Computed values

DFT (r2SCAN) gives AgCo3CrSe5 (space group R3m) an average volume per atom of 21.3 Å³/atom.
DFT (r2SCAN) predicts that Na8Se3S (space group Pm-3m) has an average volume per atom of 25.2 Å³/atom.